* Si22C22O33H66 model of organosilicate glass (SiCOH) with a methyl-to-silicon ratio of 1, reaction Si-CH3 + H2S → Si-SH + CH4 of one molecule with one Si-CH3 bond, for one representative 1.85 Å Si–C bond, attacked Si coordinated by 3 O and 1 C, leaving C by 3 H and 1 Si, at 110°, 111° and 112° to the breaking bond: rev-vdW-DF2 on r2SCAN+rVV10 geometries (remark: barely checked against measurements; the glass is a bond-switching model; probably about 0.2 eV too low, to judge by coupled cluster on molecules) transition-state energy relative to the gas-phase molecule and pristine glass 2.23 eV, barrier to reaction from the molecule's energetically most favourable state beside the bond 2.62 eV